DFT results

formula & space group & functional & result & experiment \\
\hline
MgGa$_{2}$I$_{8}$ & C2/m & DFT-HSE06 & calculated minimum vertical gap between the valence and conduction bands 2.87 eV; bandgap calculated with spin–orbit coupling (SOC) 2.45 eV & - \\
dicopper selenide & P$\bar{1}$ & DFT-HSE06 & calculated minimum vertical gap between the valence and conduction bands 0.89 eV & Cu2Se (fluorite, Fm-3m): band gap 1.2 eV (300 K, direct, uncertain) \\
YIn3S6 & P21/m & DFT-r2SCAN & calculated minimum vertical gap between the valence and conduction bands 1.75 eV & - \\
Ba$_{10}$As$_{2}$Se$_{7}$ & P2$_{1}$/c & DFT-HSE06 & calculated minimum vertical gap between the valence and conduction bands 1.51 eV; bandgap calculated with spin–orbit coupling (SOC) 1.48 eV & - \\